DFT results

With r²SCAN, we obtain for Sn on Zn's site with added H near the interface of amorphous Al2O3 on ZnO(11-20) (2.3 Å into the ZnO from interface 1) (remark: one site in one model; not checked against measurements) an E_bind(H) referenced to H interstitial 5.5 Å deep in ZnO, EF at valence-band maximum of ZnO, positive for binding of 0.17 eV, a binding energy (positive if bound) relative to interstitial H 5.5 Å into the ZnO, Fermi level at mid-gap of ZnO of 0.17 eV and a hydrogen binding energy (> 0 if bound) relative to the interstitial 5.5 Å within ZnO, EF at the CBM of ZnO of 0.17 eV.